Formula & Symmetry & Theory & Remark & Lattice thermal conductivity along a at 300 K by the Boltzmann equation in r2SCAN+U [W/(m K)] & Lattice thermal conductivity along b at 300 K by the Boltzmann equation in r2SCAN+U [W/(m K)] & Lattice thermal conductivity along c at 300 K by the Boltzmann equation in r2SCAN+U [W/(m K)] & Lattice thermal conductivity in its best direction at 300 K by the Boltzmann equation in r2SCAN+U [W/(m K)] & Mean lattice thermal conductivity with one isotope of each element at 300 K by the Boltzmann equation in r2SCAN+U [W/(m K)] \\
\hline
α-MnMoO4-type CrVO$_{4}$ & C2/m, monoclinic & r2SCAN+U & without scattering by spins & 9.36 & 8.28 & 9.91 & 10.34 & 9.29 \\